When the ZrI⁺ + O + 2e⁻ channel in electron ionization of gaseous ZrOI is calculated with B2GP-PLYP-D3(BJ)//ωB97X-D3(BJ) (remark: not checked against measurements), the thermochemical threshold energy at 0 K is 14.37 eV.

When the gas-phase ion-pair formation e⁻ + Cu(acac) → Cu⁺ + acac⁻ + e⁻ (acac: acetylacetonato) is calculated with r2SCAN-D4//ωB97X-D3(BJ) (remark: not checked against measurements), the thermochemical threshold energy at 0 K is 9.04 eV.

When the gas-phase ion-pair formation e⁻ + ZrF4(thf) → ZrF4⁻ + THF⁺ + e⁻ (thf: tetrahydrofuran) is calculated with PBE0-D3(BJ)//ωB97X-D3(BJ) (remark: not checked against measurements), the thermochemical threshold energy at 0 K is 9.41 eV.

We ran PBE0-D3(BJ)//ωB97X-D3(BJ) on the gas-phase ion-pair formation e⁻ + SiMe3(NHtBu) → SiMe3⁻ + NHtBu⁺ (rearranged) + e⁻ (remark: not checked against measurements) and found that its thermochemical threshold energy at 0 K is 8.37 eV.

We ran PBE0-D3(BJ)//ωB97X-D3(BJ) on the FeOBr⁺ + Br + 2e⁻ channel in electron ionization of gaseous FeOBr2 (remark: not checked against measurements) and found that its thermochemical threshold energy at 0 K is 11.92 eV.

We ran PBE0-D3(BJ)//ωB97X-D3(BJ) on the gas-phase ion-pair formation e⁻ + MoCl3(NMe2) → MoCl3⁻ + NMe2⁺ + e⁻ (remark: not checked against measurements; a ground state's spin is unsure; the ion is taken intact, though it has a lower isomer) and found that its thermochemical threshold energy at 0 K is 9.09 eV.

When the gas-phase ion-pair formation e⁻ + SnCl2(PMe3) → SnCl2⁻ + PMe3⁺ + e⁻ is calculated with B2GP-PLYP-D3(BJ)//ωB97X-D3(BJ) (remark: not checked against measurements), the thermochemical threshold energy at 0 K is 7.32 eV.

When dissociative electron capture by gaseous InH2Cl to give InHCl + H⁻ is calculated with CCSD(T)//ωB97X-D3(BJ) (remark: not checked against measurements), the thermochemical threshold energy at 0 K is 2.21 eV.

We ran ωB97M-V//ωB97X-D3(BJ) on the gas-phase ion-pair formation e⁻ + Zr(iPr)(OMe)3 → Zr(OMe)3⁺ + iPr⁻ + e⁻ (remark: not checked against measurements) and found that its thermochemical threshold energy at 0 K is 8.83 eV.

When the gas-phase dissociative electron attachment e⁻ + MoCp(allyl)(CO) → Mo(allyl)(CO) + Cp⁻ is calculated with ωB97M-V//ωB97X-D3(BJ) (remark: not checked against measurements; a ground state's spin is unsure), the thermochemical threshold energy at 0 K is 2.84 eV.

We ran r2SCAN-D4//ωB97X-D3(BJ) on the appearance of F⁺ from gaseous RhHF2 under electron impact (co-products: RhHF + 2 e⁻) (remark: not checked against measurements) and found that its thermochemical threshold energy at 0 K is 21.83 eV.

When the gas-phase dissociative electron attachment e⁻ + CH2OMe → HCHO + CH3⁻ (parent molecule: methoxymethyl radical) is calculated with B2GP-PLYP-D3(BJ)//ωB97X-D3(BJ) (remark: not checked against measurements), the thermochemical threshold energy at 0 K is 0.36 eV.